First-principles data

TaWMo<sub>2</sub>P<sub>4</sub> (Amm2)
functional: DFT-PBE
remark: doubtful: it includes the strain energy of another functional's geometry
ΔH<sub>f</sub>: -0.66 eV atom⁻¹

Ga<sub>5</sub>PAs<sub>4</sub> (R3m), (11-20) slab, 4.0 Å film
functional: DFT (LDA)
remark: doubtful: it includes the strain energy of another functional's geometry
surface formation energy: 0.68 J m⁻²